DFT results

At the PBE level, B2 HfCo in Pm$\bar{3}$m, cubic (remark: not the ground state) shows a bulk modulus of 163 GPa.

According to MACE-MPA-0 (machine-learned potential), Ce$_3$Ga in Pm$\bar{3}$m, cubic (at 2 GPa) has a lowest optical phonon at the zone centre (negative if imaginary) of 18.41 cm⁻¹.

According to PBEsol, a two-dimensional crystal of BiSbSeTe$_2$ (+1.5% uniaxial strain along a shortest lattice vector) has an ionization energy of 5.2 eV.

According to r2SCAN, In$_3$Al$_3$N$_4$P$_2$ in P3m1, trigonal (at 9 GPa) has a lattice constant a of 3.437 Å, a lattice constant c of 17.55 Å, a density of 5.026 g/cm³, a mean distance to the nearest neighbour of 2.069 Å, a shortest distance from P to its first shell of neighbours of 2.222 Å and a longest distance from P to its first shell of neighbours of 2.384 Å.

According to PBE, CaInAs in P6$_3$/mmc, hexagonal has a volume of 26 Å³ per atom.

At the HSE06@PBE level, orthorhombic BaBr2 in Pnma shows a calculated band gap of 5.3 eV.

At the PBE level, LuLaRu6Sn4 in P6/mmm (at 3 GPa) (remark: doubtful) shows a volume of 20 Å³ per atom.

According to MACE-MPA-0 (machine-learned potential), Bi$_4$O$_4$SeTe in C2/m, monoclinic (+1.5% uniaxial strain along [001]) has a volume of 20 Å³ per atom.

According to PBEsol, PtCoNi$_2$Si$_4$ in Pm, monoclinic (-1.6% uniaxial strain along [010]) has a volume of 12 Å³ per atom.

At the PBE level, TaW$_6$ in I4/mmm, tetragonal (+1.5% biaxial strain in the (001) plane) shows a volume of 17 Å³ per atom.

At the PET-MAD-S 1.6 (machine-learned potential) level, orthorhombic tridymite (SiO$_2$) in C222$_1$, orthorhombic (+1% biaxial strain in the (001) plane) shows an energy relative to the unstrained cell of 0.490 meV/atom and a mean in-plane stress, positive in tension of 0.548 GPa.

At the B3LYP level, RbNbO$_3$ in P4mm, tetragonal shows a calculated smallest direct gap of 4.418 eV.

According to PBE, Fe in I4/mmm, tetragonal has a magnetic moment of 0.0 μB per atom. When Fe (bct, I4/mmm) is measured, the saturation moment per atom is 2.2 μB (40 K, 0.8 nm film on MgO(001), Au capped, polarised neutron reflection).

At the HSE06@PBE level, Sn$_3$ZnO$_4$ in Cm, monoclinic shows a calculated band gap of 2.1 eV.

At the LDA level, Sr2MnFeO6 in P4/mmm shows a calculated band gap of 0.0 eV.

According to PBE, NbTi3Si2Ge2 in Pmm2 (+1.6% biaxial strain in the (001) plane) has a density of states within about 0.2 eV of the Fermi level of 0.539 states/eV per atom.

At the r2SCAN level, CoNi$_4$Si$_{10}$ in R$\bar{3}$m, rhombohedral (-2.25% uniaxial strain along [0001], other dimensions held) shows a density of states within about 0.4 eV of the Fermi level of 0.189 states/eV per atom, an energy relative to the unstrained cell of 7.233 meV/atom and a uniaxial stress, positive in tension of -8.221 GPa.

According to PET-OMAD-S+D3(BJ) (machine-learned potential), Rb$_2$SnGeBr$_6$ in P4/mmm, tetragonal has a volume of 34 Å³ per atom.

At the PBEsol level, HgCu$_7$S$_6$Te$_2$ in P3m1, trigonal shows a density of states within about 0.4 eV of the Fermi level of 0.680 states/eV per atom.

At the HSE06@PBE level, C-type La$_2$O$_3$ (+0.8% biaxial strain in the (111) plane) shows a calculated band gap of 5.1 eV. Experiment gives La2O3 (C-form, Ia-3) an optical gap of 5.6 eV (film, onset of strong absorption, UV absorption edge).

At the LDA level, Cd3SSeTe in Cm (remark: doubtful: it includes the strain energy of another functional's geometry) shows a formation energy of -0.5 eV per atom.

According to PBE+D3, In$_2$Ga$_2$Se$_3$Te in P3m1, trigonal (remark: doubtful: so small a gap may close between the k-points) has a calculated band gap of 0.1 eV.

At the LDA level, delta-HfN (remark: doubtful: it includes the strain energy of another functional's geometry) shows a formation energy of -2.3 eV per atom. Experimentally, HfN (Fm-3m) has a formation enthalpy of -88.2 kcal/mol, or -1.91 eV/atom (B1, 298 K).

At the PBEsol level, MoW$_3$ in Fm$\bar{3}$m, cubic (on the lattice of Nb3Mo) (remark: doubtful) shows a mean Fermi velocity of 4.939 10⁵ m/s.